Within binary-encounter-Bethe (BEB) theory on Hartree-Fock orbitals with an ωB97M-V threshold, gaseous SrF2 (name: strontium difluoride) (remark: not checked against measurements) is found to have a Maxwellian EII rate coefficient at kT_e = 2 eV of 9.1e-17 m³/s, a Maxwellian EII rate coefficient at kT_e = 3 eV of 8.9e-16 m³/s, a Maxwellian EII rate coefficient at kT_e = 5 eV of 6.5e-15 m³/s and a Maxwellian EII rate coefficient at kT_e = 10 eV of 3.5e-14 m³/s.
O vacancy near the amorphous Al2O3/amorphous InGa3Zn2O8 interface (3.2 Å deep in the a-Al2O3 layer measured from interface 1, bonded to 4 Al) was studied in r2SCAN (remark: one site in one model; one charge is only metastable; a lower structure may be missing; the same calculation in HSE06 missed its lab check), where its (+2/+1) charge transition level above the VBM of amorphous InGa3Zn2O8 equals 3.36 eV and its (+2/0) charge transition level above the VBM of amorphous InGa3Zn2O8 equals 3.23 eV.
A C atom (bonded to 3 H and Al) of intact adsorbed AlMe3 on adsorbate-free β-Si3N4(0001) (areal coverage of 0.67 per square nanometer) was studied in HSE06 ΔSCF on r2SCAN+rVV10 geometries (remark: not checked against measurements; the surface is metastable, as it has a lower form; at best metastable, as a reacted form is lower), where its C 1s photoelectron binding-energy shift ΔE_b, taking C bonded to 3 H and Al in gaseous (CH3)3Al as zero equals 0.92 eV.
Within optB88-vdW//rev-vdW-DF2, the reaction SiH2I2* → SiH2I* + I* on Si-terminated PtSi(011) (axes b < a < c) precovered with 6.3 Cl per nm² (slab area 1.58 × 10⁻¹⁴ cm² per cell) (remark: the same calculation in rev-vdW-DF2 missed its lab check on clean surfaces' barriers; the surface itself rearranges; the barrier may be too high, as the path starts above the reactants' lowest state; the layer rearranges into a higher form than its reference, and a lower one may exist) is found to have a transition-state energy relative to the adsorbed reactant of 1.69 eV and an E_a of the reverse step, with the products adsorbed apart as the reference of 1.38 eV.
gaseous Al(EtCp)Me2⁺ (doublet, cation of: (ethylcyclopentadienyl)dimethylaluminium) was studied in ωB97X-D3(BJ), where its energy of zero-point vibrations equals 5.770 eV.
Within HSE06 + a hydrogenic model with r2SCAN's band mass, In on Cd's site in wurtzite CdS (P63mc) (remark: this method missed its lab check) is found to have a (+/0) level relative to the valence band maximum of 2.20 eV and a (+/0) level's depth below the conduction band minimum of 0.03 eV. In the lab, CdS (P63mc) shows a defect level below the conduction band of 33.8 meV (for In, donor) and a defect level below the conduction band of 0.03 eV (for In, donor).
Interstitial Zn in CaF2 (Fm-3m) was studied in DD-RSH-CAM (remark: a lower state may be missing; a further charge may be stable; this method missed its lab check), where its maximum stable charge state equals 2 e and its lower end of the stable charge-state range equals -2 e.
initially clean m-HfO2(001) with 0.9 HCl/nm² adsorbed (rearranged structure) (periodic surface cell, 1.05 nm² in area) was studied in r2SCAN+rVV10, where its broken back-bond count per simulation cell equals 0.0.
Within harmonic transition-state theory on optB88-vdW//rev-vdW-DF2, the elementary step CH3CC* + * → CH2CC* + H* on Ru(10-11) (remark: the same calculation in rev-vdW-DF2 missed its lab check on barriers) is found to have a 200 °C forward rate constant, log10(k/s⁻¹) of 5.7, a 300 °C forward rate constant, log10(k/s⁻¹) of 6.9, a 400 °C forward rate constant, log10(k/s⁻¹) of 7.7 and a log₁₀(k_−1/s⁻¹), reverse step, per site with θ = 1 for each reacting adsorbate, T = 300 °C of 6.8.
Within ωB97X-D3(BJ), gaseous CFClBr (name: bromochlorofluoromethyl radical) is found to have a Hirshfeld spin on Cl of 0.14 and a Hirshfeld spin on Br of 0.14.
Within rev-vdW-DF2//r2SCAN+rVV10, the etch step (*Si)2(*SiF)GeF + HF(g) → (*Si)(*SiF)GeF2 + *SiH (HF breaking the Ge-Si back bond) on Si0.5Ge0.5(100)-(2×1) with its dimer atoms each bearing one F (initial bond lengths at one Ge site: Ge–F 1.74 Å, Ge–Si 2.40, 2.41, 2.46 Å, cell area 1.22 nm²) (remark: r2SCAN+rVV10 missed its lab check on barriers; one random arrangement of the alloy) is found to have a reaction barrier with respect to the adsorbed reactant of 1.73 eV, an E_TS − E_separated reactants of 1.24 eV and a reverse barrier of 1.17 eV.
Ni/1T-HfSe2 monolayer with one upper-face Se monovacancy (one Ni atom, no substrate) was studied in rev-vdW-DF2 on r2SCAN+rVV10 geometries (remark: the same calculation in r2SCAN+rVV10 missed its lab check), where its maximum binding energy over all sites, relative to the free atom (positive = bound) equals 4.71 eV, its E_TS (through-sheet penetration, free atom = 0) equals -3.51 eV, its energy change from an adatom on the pristine sheet to the most stable site equals -0.45 eV and its transition-state energy for passing through the sheet, relative to an adatom on the pristine sheet equals 0.75 eV.
the reaction SiHI* → SiH* + I* on Si-terminated IrSi(011) (axes b < a < c) was studied in harmonic transition-state theory on optB88-vdW//rev-vdW-DF2 (remark: the same calculation in rev-vdW-DF2 missed its lab check on barriers), where its 200 °C forward rate constant, log10(k/s⁻¹) equals 8.3, its 300 °C forward rate constant, log10(k/s⁻¹) equals 9.1, its 400 °C forward rate constant, log10(k/s⁻¹) equals 9.6 and its log₁₀(k_−1/s⁻¹), reverse step, per site with θ = 1 for each reacting adsorbate, T = 300 °C equals 9.6.
The reaction O-Sn(NMe2)3* + NH2 → O-Sn(NMe2)2(NMeCH2)* + NH3 (hydrogen abstraction by a radical; following O-H* + Sn(NMe2)4 → O-Sn(NMe2)3* + HNMe2; the grafted Sn is bonded to one O of the surface) on α-cristobalite SiO2(101) surface with a single-silanol density of 4.9 nm⁻² (slab model with a 1.63 nm² lateral cell) was studied in ωB97M-V//r2SCAN+rVV10 with a CCSD(T) cluster correction (remark: not checked against measurements), where its E_ads before reaction (negative = bound) equals 0.02 eV, its energy of the separated products relative to the separated reactants equals -0.74 eV, its reaction energy from separated reactants to adsorbed products, before desorption equals -1.26 eV and its E_des of the gaseous product equals 0.52 eV.
Within ωB97X-D3(BJ), the transition state of the gas-phase ligand metathesis of TiCl4 with SiH2I2 yielding TiCl3I and SiH2ClI (singlet-state reaction) is found to have a breaking Ti–Cl bond length of 2.49 angstrom, a Mayer bond index of the breaking Ti···Cl bond of 0.58, a breaking Si–I bond length of 2.71 angstrom, a Mayer bond index of the breaking Si···I bond of 0.64, a d(Ti–I) of the forming bond of 2.68 angstrom and a Ti–I Mayer bond order (forming bond) of 0.85.
Within r2SCAN+rVV10, C2H6 adsorbed on bare rutile TiO2(110) (coverage 0.87 per nm², intact) is found to have a length of the shortest adsorbate-to-surface H-Ti bond of 2.44 angstrom, a largest Δr(C–H) upon adsorption of 0.008 angstrom and a largest Δr(C–C) upon adsorption of 0.001 angstrom.